DFT results

Task: estimate the DD-PBE0 on HSE06 geometries result for Li replacing Ga complexed with Sn replacing Ga in wurtzite GaN [P6₃mc] (charge 0, spin 1/2, about C1 symmetry, nucleus: Ga with 4 N at 1.92 to 1.95 Å, 1.94 Å from the atom with the most spin).
Answer: ⁶⁹Ga quadrupolar coupling constant CQ 13.3 MHz and local spin population from Voronoi analysis -0.005 electrons